Computed values

amorphous SiBCN with 8 at.% H (Si28B24N54C8H10 model), one N2 molecule, bottleneck of one supercell, Si5B2N7 ring, centered 1.59 Å from the nearest atom of the pristine host, shortest guest–host distance 1.93 Å for N···H | r2SCAN+rVV10 (remark: the glass is a bond-switching model; for the intact gas, which may also react with the glass) | length of the diffusive jump over the energy barrier 7.1 Å | maximum net host-atom displacement Δr_max for the jump 0.0 Å | ETS − E(shallower site) for that single hop at coarser settings 1.64 eV | migration energy Em for that individual jump from its deeper side, computed with coarser settings 1.68 eV
bare W(110) slab, reaction SiH(NMe2)3 → Si(NMe2)3* + H* (SiH(NMe2)3 = tris(dimethylamino)silane) at a full inhibitor layer of aniline (bound by aniline → C6H6N* + ½ H2; 2.0 per nm²), 1.48 nm² supercell | r2SCAN+rVV10 | transition-state Si–H distance (reacting atoms) 1.72 Å | transition-state Si–W distance (reacting atoms) 3.18 Å | transition-state H–W distance (reacting atoms) 2.56 Å
amorphous InGaZnO4 (cooled at 3 K/ps), Zn atom (bonded to 4 O; 2.90 Å from the defect) at interstitial H (charge +1; as a hydroxyl; nearest metals Zn at 2.4 Å, In at 2.7 Å, Zn at 2.9 Å, Ga at 3.0 Å and Zn at 3.0 Å) | r2SCAN meta-GGA (remark: not checked against measurements; a learned potential made the glass; includes a lasting rearrangement of the glass; without the cell's charged background, about 0.2 eV higher per unit of positive charge; with the core hole its sign may differ) | initial-state ΔBE(Zn 1s) vs. the Zn mean in the defect-free film -0.01 eV | initial-state ΔBE(Zn 1s) vs. the same atom without the defect 0.26 eV
unsupported (101) nanosheet comprising 3 cationic layers of orthorhombic Pca21-ZrO2, polar c axis, bare surfaces, positive and negative faces defined by the polarization before relaxation | HSE06 on r2SCAN+rVV10 geometries (remark: not checked against measurements) | bulk energy difference ΔE, parent phase minus monoclinic (P21/c) phase 62.7 meV per cation
HexSH adsorbed on α-cristobalite SiO2(101) with 2.4 OSiMe3 and 2.4 OH per nm², coverage 0.61 per nm², intact | r2SCAN+rVV10 (remark: one of several forms of this termination) | surface deformation energy 0.13 eV | E_def(adsorbate) 0.04 eV | adsorbate-surface interaction energy E_int at the adsorbed geometry -0.80 eV | Ec^nl contribution to E_ads -0.43 eV
gas-phase reaction cyclo[CH(CH2CH3)CH2CH2CH2CH2CH2] → cyclo[CH(CH2)CH2CH2CH2CH2CH2] + CH3 | CCSD(T)//PBE0-D3(BJ) (remark: not checked against measurements) | reaction enthalpy at 298 K 369.4 kJ/mol
amorphous indium gallium zinc oxide with an atomic ratio of In:Ga:Zn = 3:1:2, O atom (of a hydroxyl; neighbours Zn at 1.94 Å (which has 4 O), In at 2.13 Å (6 O), In at 2.31 Å (5 O); H at 1.046 Å; 1.05 Å from the defect) at interstitial H (charge +1; as a hydroxyl; nearest metals Zn at 2.3 Å, Zn at 2.4 Å, In at 2.6 Å, In at 2.6 Å and In at 2.8 Å) | HSE06 ΔSCF on r2SCAN geometries (remark: a learned potential made the glass; without the cell's charged background, about 0.2 eV higher per unit of positive charge) | oxygen 1s core-level binding energy minus its mean value in the film without defects 1.22 eV
reaction Al(CH3)2* + CuCl* → Al(CH3)2Cl* + Cu* on Cu(111) | rev-vdW-DF2 (remark: this method missed its lab check; the path may rise further; a lower minimum lies just before the saddle; only an estimate, as no saddle converged; the top lies below the separated reactants or products) | activation energy Ea (reference: reactants adsorbed separately) -0.05 eV
α-GeTe, Zr substitutional on Ge | HSE06 hybrid DFT (remark: a further charge may be stable; this method missed its lab check) | upper limit of the stable charge-state range 2 e | lowest stable charge state 0.00 e
gas-phase dissociative electron attachment e⁻ + GeMe2(OMe)2 → GeMe2(OMe) + OCH3⁻ | ωB97M-V//ωB97X-D3(BJ) (remark: not checked against measurements) | reaction threshold energy from thermochemistry at 0 K 2.54 eV
aqueous etch step in which H2O cleaves the Si-Si bond of SiH2(OH)-Si(SiH3)(GeH3)2 (cluster model of SiGe), neat H₂O, direct path not via an adduct, 3 added explicit H₂O | ωB97M-V/SMD//B3LYP-D4 (remark: this method missed its lab check) | electronic energy of the pre-reaction complex with respect to the separated reactants -39.9 kJ/mol | electronic energy of the first transition state relative to the separated reactants (Si-O forms, Si-Si breaks and 2 H transfers) 29.7 kJ/mol | electronic energy change from the separated reactants to the intermediate in which the bond is broken and the central atom bears a new group 0.8 kJ/mol | electronic energy of the second saddle point (H transfer) relative to the separated-reactant asymptote 9.1 kJ/mol | E_elec(PC) rel. to isolated reactants -120.6 kJ/mol
C54 TiSi2 (113) twin boundary with Cl substituting for Ti, 1.4 solute atoms per square nanometre, a-axis shortest, c-axis longest | DFT (PBEsol) (remark: not checked against measurements) | segregation energy at the most favorable site relative to the corresponding bulk TiSi2 site, negative if segregating -2.83 eV
SiO2 on Si(110), Si dangling bond (backed by three Si, a centre of the Pb family) with added H near the interface, 0.8 Å into the Si from interface 2 | HSE06 hybrid DFT (remark: one site in one model; a lower structure may be missing; this method missed its lab check) | binding energy (positive = bound) relative to interstitial H located 7.7 Å into the Si, with the Fermi level at the Si valence band maximum 1.80 eV | H binding energy referenced to an interstitial site 7.7 Å inside the Si (Fermi level at the center of the Si bandgap, positive if favorable) 2.53 eV | BE vs. interstitial H at depth 7.7 Å in Si (EF at Si CB edge, positive = bound) 2.41 eV
nitrogen incorporated in place of oxygen in an amorphous oxide of In, Ga and Zn in the atomic ratio 2:1:1, O site originally coordinated by two Ga (1.86, 1.90 Å) and one In (2.05 Å), Fermi level at the CBM, referenced to ½N2 and ½O2 | r2SCAN meta-GGA (remark: a learned potential made the glass; not checked against measurements, and a related check on crystals missed; one site in one model) | charged-state formation energy (q = +1) 5.40 eV | charged-state formation energy (q = -1) 4.32 eV
transition state of the gas-phase silylation Cu(acac)2 + SiH4 → Cu(SiH3)(acac) + Hacac, doublet path; Hacac: acetylacetone (enol), acac: acetylacetonate | ωB97X-D3(BJ) | imaginary frequency ν‡ (absolute value) 1397 cm⁻¹ | Cu···H separation in the additional bonding contact between the reactants 1.82 Å | MBO(Cu–H) for the additional bond between reactants 1 and 2 0.21 | overall charge on the first reactant's atoms by Hirshfeld (stockholder) partitioning 0.08 e | summed atomic spin populations Σρ_spin of the reactant 1 fragment 0.83
hydroxylated anatase TiO2(001) (4.7 terminal OH nm⁻²) after exchange of 4.7 OH nm⁻² for F, removal of one surface atom as TiF4(g), 1.28 nm² surface cell | r2SCAN+rVV10 (remark: not checked against measurements; an upper bound) | energy required for removal at the least strongly held site found, any ligands being taken from the surface 6.27 eV